* amorphous HfO2 with 6.7 OH per nm², reaction O-H* + Ge2H6 → O-GeH3* + GeH4, 1.19 nm² cell, gas at 10 Pa: transition-state theory on r2SCAN+rVV10 (remark: this method missed its lab check on sticking probabilities; a higher saddle may lie on the way; an approximate top, which may be no true saddle; one patch of a glass that a learned potential made) Arrhenius activation energy of the reaction from the adsorbed state (250 °C) 1.01 eV, log10 of the prefactor of the reaction from the adsorbed state in s⁻¹ (250 °C) 10.9, log10 of the rate constant of the reaction from the adsorbed state in s⁻¹ (250 °C) 1.1, log10 of the reverse rate constant in s⁻¹ (250 °C) 2.3, log10 of the reaction probability per collision (250 °C) -9.3